At the a calculation of effective masses (r²SCAN on HSE06's structure, without spin-orbit coupling) level, Mg6SbAsN2 (P4/mmm) shows a lowest hole effective mass in any crystal direction of 0.29 m₀, a hole effective mass in the heaviest direction of 3.47 m₀, an energy separation between the highest and second-highest valence bands at the VBM k-point of 0.00 eV, a minimum energy separation to the next conduction band for states near the CBM of 0.00 eV, a minimum splitting between the top two valence bands near the VBM of 0.00 eV and an abs(Ec↑ − Ec↓) of 0.00 eV.
At the a calculation of effective masses (r²SCAN on HSE06's structure, without spin-orbit coupling) level, PbSr3Se3S (Pm-3m) shows a lowest hole effective mass in any crystal direction of 0.19 m₀, a hole effective mass in the heaviest direction of 0.19 m₀, an energy separation between the highest and second-highest valence bands at the VBM k-point of 1.18 eV, a minimum energy separation to the next conduction band for states near the CBM of 0.00 eV, a minimum splitting between the top two valence bands near the VBM of 1.06 eV and an abs(Ec↑ − Ec↓) of 0.00 eV.
At the a calculation of effective masses (r²SCAN on HSE06's structure, without spin-orbit coupling) level, barium cadmium tungsten oxide (Ba2CdWO6) (R3) shows a lowest hole effective mass in any crystal direction of 5.69 m₀, a hole effective mass in the heaviest direction of 7.27 m₀, an energy separation between the highest and second-highest valence bands at the VBM k-point of 0.21 eV, a minimum energy separation to the next conduction band for states near the CBM of 0.90 eV and a minimum splitting between the top two valence bands near the VBM of 0.00 eV.
According to a calculation of effective masses (r²SCAN on HSE06+D3's structure, without spin-orbit coupling), sodium magnesium arsenide (NaMgAs) (Pnma) has a lowest hole effective mass in any crystal direction of 0.34 m₀, a hole effective mass in the heaviest direction of 2.68 m₀, an energy separation between the highest and second-highest valence bands at the VBM k-point of 0.23 eV, a minimum energy separation to the next conduction band for states near the CBM of 0.48 eV, a minimum splitting between the top two valence bands near the VBM of 0.01 eV and an average effective mass of the heavier carrier (r2SCAN) of 0.73 m₀.
At the a calculation of effective masses (r²SCAN on HSE06+D3's structure, without spin-orbit coupling) level, GaSeCl (P6_3mc) shows a lowest hole effective mass in any crystal direction of 0.99 m₀, a hole effective mass in the heaviest direction of 3.45 m₀, an energy separation between the highest and second-highest valence bands at the VBM k-point of 0.00 eV, a minimum energy separation to the next conduction band for states near the CBM of 0.41 eV and a minimum splitting between the top two valence bands near the VBM of 0.00 eV.
At the a calculation of effective masses (r²SCAN on HSE06's structure, without spin-orbit coupling) level, mercury tungsten oxide (HgWO4) (I4_1/amd) shows a lowest hole effective mass in any crystal direction of 1.86 m₀, a hole effective mass in the heaviest direction of 1.94 m₀, an energy separation between the highest and second-highest valence bands at the VBM k-point of 0.18 eV, a minimum energy separation to the next conduction band for states near the CBM of 0.73 eV and a minimum splitting between the top two valence bands near the VBM of 0.07 eV.
At the a calculation of effective masses (r²SCAN on HSE06's structure, without spin-orbit coupling) level, GaSbO4 (I4_1md) shows a lowest hole effective mass in any crystal direction of 1.39 m₀, a hole effective mass in the heaviest direction of 2.08 m₀, an energy separation between the highest and second-highest valence bands at the VBM k-point of 0.63 eV, a minimum energy separation to the next conduction band for states near the CBM of 3.26 eV and a minimum splitting between the top two valence bands near the VBM of 0.53 eV.
At the a calculation of effective masses (r²SCAN on HSE06's structure, without spin-orbit coupling) level, LN-type SnZnO3 shows a lowest hole effective mass in any crystal direction of 2.76 m₀, a hole effective mass in the heaviest direction of 6.20 m₀, an energy separation between the highest and second-highest valence bands at the VBM k-point of 0.00 eV, a minimum vertical separation between the two lowest conduction bands near the CBM (r2SCAN) of 4.44 eV and a minimum splitting between the top two valence bands near the VBM of 0.00 eV.
At the a calculation of effective masses (r²SCAN on HSE06's structure, without spin-orbit coupling) level, Ba7TiSn6O21 (R-3) shows a lowest hole effective mass in any crystal direction of 2.08 m₀, a hole effective mass in the heaviest direction of 2.09 m₀, an energy separation between the highest and second-highest valence bands at the VBM k-point of 0.00 eV, a minimum energy separation to the next conduction band for states near the CBM of 1.17 eV, a minimum splitting between the top two valence bands near the VBM of 0.00 eV and an abs(Ec↑ − Ec↓) of 0.00 eV.
According to a calculation of effective masses (r²SCAN on HSE06's structure, without spin-orbit coupling), hexagonal GaInO3 has a lowest hole effective mass in any crystal direction of 1.53 m₀, a hole effective mass in the heaviest direction of 4.17 m₀, an energy separation between the highest and second-highest valence bands at the VBM k-point of 0.28 eV, a minimum energy separation to the next conduction band for states near the CBM of 1.91 eV and a minimum splitting between the top two valence bands near the VBM of 0.01 eV.
At the a calculation of effective masses (r²SCAN on HSE06's structure, without spin-orbit coupling) level, double perovskite MoZnBa2O6 shows a lowest hole effective mass in any crystal direction of 1.04 m₀, a hole effective mass in the heaviest direction of 1.04 m₀, an energy separation between the highest and second-highest valence bands at the VBM k-point of 0.36 eV, a minimum energy separation to the next conduction band for states near the CBM of 0.66 eV and a minimum splitting between the top two valence bands near the VBM of 0.00 eV.
At the a calculation of effective masses (r²SCAN on HSE06+D3's structure, without spin-orbit coupling) level, HfSiTe4 (Cmc2_1) shows a lowest hole effective mass in any crystal direction of 0.43 m₀, a hole effective mass in the heaviest direction of 0.98 m₀, an energy separation between the highest and second-highest valence bands at the VBM k-point of 0.33 eV, a minimum energy separation to the next conduction band for states near the CBM of 0.00 eV and a minimum splitting between the top two valence bands near the VBM of 0.22 eV.